Pb2Pt2K [C2/m, #12]
functional: r2SCAN meta-GGA
absorptive part of the interband relative permittivity at 3 eV: 6.9
absorptive part of the interband relative permittivity at 5 eV: 5.1

Sn3Lu5 [P6_3/mcm, #193]
functional: r2SCAN meta-GGA
absorptive part of the interband relative permittivity at 0.5 eV: 25
absorptive part of the interband relative permittivity at 0.75 eV: 21
absorptive part of the interband relative permittivity at 1 eV: 23
absorptive part of the interband relative permittivity at 1.25 eV: 20
absorptive part of the interband relative permittivity at 1.5 eV: 17
absorptive part of the interband relative permittivity at 2 eV: 23

In3Y9C2 [P-3m1, #164]
functional: r2SCAN meta-GGA
absorptive part of the interband relative permittivity at 3 eV: 13
absorptive part of the interband relative permittivity at 5 eV: 8.8

Ga4Au3Ca2Ge [P-4m2, #115]
functional: r2SCAN meta-GGA
absorptive part of the interband relative permittivity at 0.5 eV: 79
absorptive part of the interband relative permittivity at 0.75 eV: 63
absorptive part of the interband relative permittivity at 1 eV: 40
absorptive part of the interband relative permittivity at 1.25 eV: 26
absorptive part of the interband relative permittivity at 1.5 eV: 18
absorptive part of the interband relative permittivity at 2 eV: 16

P2H4I3 [C2/c, #15]
functional: r2SCAN+rVV10
absorptive part of the interband relative permittivity at 0.5 eV: 23
absorptive part of the interband relative permittivity at 0.75 eV: 3.3
absorptive part of the interband relative permittivity at 1 eV: 1.0
absorptive part of the interband relative permittivity at 1.25 eV: 0.65
absorptive part of the interband relative permittivity at 1.5 eV: 0.59
absorptive part of the interband relative permittivity at 2 eV: 0.49

Mg2Pt3In [Cmmm]
functional: r2SCAN meta-GGA
absorptive part of the interband relative permittivity at 0.5 eV: 47
absorptive part of the interband relative permittivity at 0.75 eV: 28
absorptive part of the interband relative permittivity at 1 eV: 21
absorptive part of the interband relative permittivity at 1.25 eV: 17
absorptive part of the interband relative permittivity at 1.5 eV: 15
absorptive part of the interband relative permittivity at 2 eV: 13

Rh5Ca2Ge4 [Fmmm, #69]
functional: r2SCAN meta-GGA
absorptive part of the interband relative permittivity at 0.5 eV: 56
absorptive part of the interband relative permittivity at 0.75 eV: 39
absorptive part of the interband relative permittivity at 1 eV: 31
absorptive part of the interband relative permittivity at 1.25 eV: 22
absorptive part of the interband relative permittivity at 1.5 eV: 17
absorptive part of the interband relative permittivity at 2 eV: 13

Mn [Im-3m, #229]
functional: r2SCAN meta-GGA
absorptive part of the interband relative permittivity at 0.5 eV: 9.1
absorptive part of the interband relative permittivity at 0.75 eV: 4.6
absorptive part of the interband relative permittivity at 1 eV: 2.8
absorptive part of the interband relative permittivity at 1.25 eV: 4.3
absorptive part of the interband relative permittivity at 1.5 eV: 5.1
absorptive part of the interband relative permittivity at 2 eV: 8.0

PtMo2 [I4_1/amd, #141]
functional: r2SCAN meta-GGA
absorptive part of the interband relative permittivity at 3 eV: 23
absorptive part of the interband relative permittivity at 5 eV: 12

Al2AgPtTi2 [P-6m2, #187]
functional: r2SCAN meta-GGA
absorptive part of the interband relative permittivity at 0.5 eV: 27
absorptive part of the interband relative permittivity at 0.75 eV: 30
absorptive part of the interband relative permittivity at 1 eV: 35
absorptive part of the interband relative permittivity at 1.25 eV: 28
absorptive part of the interband relative permittivity at 1.5 eV: 24
absorptive part of the interband relative permittivity at 2 eV: 19

Bi2Ni [C2/m, #12]
functional: r2SCAN meta-GGA
absorptive part of the interband relative permittivity at 0.5 eV: 66
absorptive part of the interband relative permittivity at 0.75 eV: 44
absorptive part of the interband relative permittivity at 1 eV: 37
absorptive part of the interband relative permittivity at 1.25 eV: 35
absorptive part of the interband relative permittivity at 1.5 eV: 31
absorptive part of the interband relative permittivity at 2 eV: 26

WTi [P2_1/m, #11]
functional: r2SCAN meta-GGA
absorptive part of the interband relative permittivity at 3 eV: 17
absorptive part of the interband relative permittivity at 5 eV: 18

ZnIr4Sc3 [R-3m, #166]
functional: r2SCAN meta-GGA
absorptive part of the interband relative permittivity at 3 eV: 9.6
absorptive part of the interband relative permittivity at 5 eV: 16

GaHf4Sb [P4/mcc, #124]
functional: r2SCAN meta-GGA
absorptive part of the interband relative permittivity at 0.5 eV: 46
absorptive part of the interband relative permittivity at 0.75 eV: 34
absorptive part of the interband relative permittivity at 1 eV: 28
absorptive part of the interband relative permittivity at 1.25 eV: 19
absorptive part of the interband relative permittivity at 1.5 eV: 18
absorptive part of the interband relative permittivity at 2 eV: 17

Ru4Ta3Mg [I4/mmm, #139]
functional: r2SCAN meta-GGA
absorptive part of the interband relative permittivity at 0.5 eV: 55
absorptive part of the interband relative permittivity at 0.75 eV: 30
absorptive part of the interband relative permittivity at 1 eV: 24
absorptive part of the interband relative permittivity at 1.25 eV: 21
absorptive part of the interband relative permittivity at 1.5 eV: 23
absorptive part of the interband relative permittivity at 2 eV: 26

SnAlPt2Ca [P4/nmm, #129]
functional: r2SCAN meta-GGA
absorptive part of the interband relative permittivity at 0.5 eV: 100
absorptive part of the interband relative permittivity at 0.75 eV: 46
absorptive part of the interband relative permittivity at 1 eV: 34
absorptive part of the interband relative permittivity at 1.25 eV: 25
absorptive part of the interband relative permittivity at 1.5 eV: 20
absorptive part of the interband relative permittivity at 2 eV: 9.7

ordered AuGa0.5Al0.5 [R3m, #160]
functional: r2SCAN meta-GGA
absorptive part of the interband relative permittivity at 0.5 eV: 61
absorptive part of the interband relative permittivity at 0.75 eV: 43
absorptive part of the interband relative permittivity at 1 eV: 57
absorptive part of the interband relative permittivity at 1.25 eV: 47
absorptive part of the interband relative permittivity at 1.5 eV: 34
absorptive part of the interband relative permittivity at 2 eV: 18

Zn3Ag5Ba2 [P-4m2, #115]
functional: r2SCAN meta-GGA
absorptive part of the interband relative permittivity at 0.5 eV: 84
absorptive part of the interband relative permittivity at 0.75 eV: 47
absorptive part of the interband relative permittivity at 1 eV: 37
absorptive part of the interband relative permittivity at 1.25 eV: 33
absorptive part of the interband relative permittivity at 1.5 eV: 26
absorptive part of the interband relative permittivity at 2 eV: 16

SnIr2LaAs [P4/nmm, #129]
functional: r2SCAN meta-GGA
absorptive part of the interband relative permittivity at 3 eV: 12
absorptive part of the interband relative permittivity at 5 eV: 9.5

Mo5NbTa6 [Cmmm, #65]
functional: r2SCAN meta-GGA
absorptive part of the interband relative permittivity at 0.5 eV: 69
absorptive part of the interband relative permittivity at 0.75 eV: 34
absorptive part of the interband relative permittivity at 1 eV: 25
absorptive part of the interband relative permittivity at 1.25 eV: 24
absorptive part of the interband relative permittivity at 1.5 eV: 22
absorptive part of the interband relative permittivity at 2 eV: 16

Cu2IrBa [R3m, #160]
functional: r2SCAN meta-GGA
absorptive part of the interband relative permittivity at 0.5 eV: 21
absorptive part of the interband relative permittivity at 0.75 eV: 23
absorptive part of the interband relative permittivity at 1 eV: 21
absorptive part of the interband relative permittivity at 1.25 eV: 15
absorptive part of the interband relative permittivity at 1.5 eV: 15
absorptive part of the interband relative permittivity at 2 eV: 14

Sn4ZnRh2 [R-3m, #166]
functional: r2SCAN meta-GGA
absorptive part of the interband relative permittivity at 0.5 eV: 73
absorptive part of the interband relative permittivity at 0.75 eV: 49
absorptive part of the interband relative permittivity at 1 eV: 34
absorptive part of the interband relative permittivity at 1.25 eV: 25
absorptive part of the interband relative permittivity at 1.5 eV: 14
absorptive part of the interband relative permittivity at 2 eV: 13

Pt2Y2Si [C2/c, #15]
functional: r2SCAN meta-GGA
absorptive part of the interband relative permittivity at 0.5 eV: 75
absorptive part of the interband relative permittivity at 0.75 eV: 59
absorptive part of the interband relative permittivity at 1 eV: 38
absorptive part of the interband relative permittivity at 1.25 eV: 22
absorptive part of the interband relative permittivity at 1.5 eV: 16
absorptive part of the interband relative permittivity at 2 eV: 13

AuPdTa [Imm2, #44]
functional: r2SCAN meta-GGA
absorptive part of the interband relative permittivity at 3 eV: 14
absorptive part of the interband relative permittivity at 5 eV: 13

Sn4Rh3NiLa2 [P-4m2, #115]
functional: r2SCAN meta-GGA
absorptive part of the interband relative permittivity at 3 eV: 8.1
absorptive part of the interband relative permittivity at 5 eV: 7.4

Pt4Pd2Y2Si [I4/mmm, #139]
functional: r2SCAN meta-GGA
absorptive part of the interband relative permittivity at 3 eV: 10
absorptive part of the interband relative permittivity at 5 eV: 7.6

AlPt5Mg4 [P4/mmm, #123]
functional: r2SCAN meta-GGA
absorptive part of the interband relative permittivity at 0.5 eV: 100
absorptive part of the interband relative permittivity at 0.75 eV: 42
absorptive part of the interband relative permittivity at 1 eV: 23
absorptive part of the interband relative permittivity at 1.25 eV: 21
absorptive part of the interband relative permittivity at 1.5 eV: 19
absorptive part of the interband relative permittivity at 2 eV: 15

SrTaGe3 [P63/mmc]
functional: r2SCAN meta-GGA
absorptive part of the interband relative permittivity at 0.5 eV: 20
absorptive part of the interband relative permittivity at 0.75 eV: 27
absorptive part of the interband relative permittivity at 1 eV: 31
absorptive part of the interband relative permittivity at 1.25 eV: 20
absorptive part of the interband relative permittivity at 1.5 eV: 23
absorptive part of the interband relative permittivity at 2 eV: 21

BiCa [P6_3/mmc, #194]
functional: r2SCAN+rVV10
absorptive part of the interband relative permittivity at 3 eV: 5.5
absorptive part of the interband relative permittivity at 5 eV: 8.0

AlIn2Zr [P4/mmm, #123]
functional: r2SCAN meta-GGA
absorptive part of the interband relative permittivity at 0.5 eV: 42
absorptive part of the interband relative permittivity at 0.75 eV: 38
absorptive part of the interband relative permittivity at 1 eV: 42
absorptive part of the interband relative permittivity at 1.25 eV: 26
absorptive part of the interband relative permittivity at 1.5 eV: 20
absorptive part of the interband relative permittivity at 2 eV: 20

HfTiSnC [P-6m2]
functional: r2SCAN meta-GGA
absorptive part of the interband relative permittivity at 3 eV: 14
absorptive part of the interband relative permittivity at 5 eV: 12

Cu2Hf3Ge3 [Cmcm, #63]
functional: r2SCAN meta-GGA
absorptive part of the interband relative permittivity at 3 eV: 14
absorptive part of the interband relative permittivity at 5 eV: 11